Calculated properties

a bilayer of α-In2Se3-type Ga2Se3 (fourfold side down) on α-In2Se3-type Ga2Se3 (fourfold side up) sliding from AcBbA BcCaB to AcBbA CaAbC stacking, sites lettered from the bottom, anions in capitals; rev-vdW-DF2 (remark: not checked against measurements; sensitive to the choice of valence shells); shear-type domain boundary energy (Frenkel-Kontorova): 0.593 eV/nm; tensile domain-wall energy per unit length in the FK model: 1.128 eV/nm; tensile domain wall width (Frenkel-Kontorova model): 7.16 nm
perovskite (BaTiO3)_8 cell with 1 O missing and Ca occupying 1 of the Ti positions, most stable of the arrangements considered, mechanically free, symmetry Pm; DFT (LDA) (remark: not checked against measurements; a lower form of the perovskite cell exists; functionals give different space groups); computed energy band gap: 2.1 eV
layer of SiH adsorbed on the silicon-terminated (021) face of C49-TiSi2 (indexed with a < c < b), periodic surface cell of 1.36 square nanometres; r2SCAN+rVV10//rev-vdW-DF2 (remark: not checked against measurements); E_f per adsorbate at 0.7 nm⁻² (average, referenced to SiH4(g) and H2(g)): -0.69 eV; E_f per adsorbate at 2.2 nm⁻² (average, referenced to SiH4(g) and H2(g)): -0.70 eV; E_f per adsorbate at 3.7 nm⁻² (average, referenced to SiH4(g) and H2(g)): -0.57 eV; E_f per adsorbate at 5.9 nm⁻² (average, referenced to SiH4(g) and H2(g)): -0.48 eV; E_f per adsorbate at 7.4 nm⁻² (average, referenced to SiH4(g) and H2(g)): -0.48 eV; E_f per adsorbate at 9.6 nm⁻² (average, referenced to SiH4(g) and H2(g)): -0.41 eV
the second transition state in the aqueous cleavage of the Ge-O bond of Ge(OH)F2-OGe(OH)3 (a cluster model of GeO2) by HCl, 3 further explicit waters, etchant at 1 mol/L, its parts already together, associative path; at this point: Ge-O forms and H transfer; B3LYP-D4/C-PCM; internuclear distance of the scissile Ge–O bond to the leaving group: 1.810 angstrom; imaginary frequency magnitude: 64 cm⁻¹; internuclear distance of the nascent Ge–O bond: 2.829 angstrom; ∠(forming bond, bond to LG): 76 °
aqueous-phase [Ni(C3H4N2)2(H2O)4]2+, octahedral, triplet, ligand bound by 2 ring N, protonated at ring N ×2; ligand, in any protonation state: pyrazole; ωB97M-V/SMD//B3LYP-D4 with no outer waters; lowest Wiberg bond order from Ni to the ligand's ring N: 0.22; highest Wiberg bond order from Ni to the ligand's ring N: 0.23; Ni–O(H2O) WBI: 0.15
gas-phase dissociation Mo(MeCp)⁺ → Mo + MeCp⁺; ωB97M-V//ωB97X-D3(BJ) (remark: not checked against measurements; a ground state's spin is unsure); 0 K dissociation energy: 4.69 eV
diamond cubic Si [Fd-3m], Te on Si's site next to a vacancy of Si, charge +1, spin 1/2, about Cs symmetry, nucleus: Si with 3 Si at 2.35 to 2.48 Å, 3.7 Å from the atom with the most spin, mean of 2 alike; r2SCAN on HSE06 geometries (remark: the isotropic part lacks core polarization); ²⁹Si isotropic hyperfine coupling constant: -33.5 MHz; axial spin-dipolar term b of the ²⁹Si A-tensor (A∥ = a_iso + 2b): -1.97 MHz
F occupying the oxygen site in a-InGaZnO4 cooled from the melt at 3 K/ps, average over sites, Fermi energy at the conduction band bottom, with respect to ½F2 and ½O2; DFT-HSE06 (remark: a learned potential made the glass; not checked against measurements; some sites trap no further electrons; some of its traps are shallow in r2SCAN, and may ionise in a larger cell); E_f (q = -1): 0.68 eV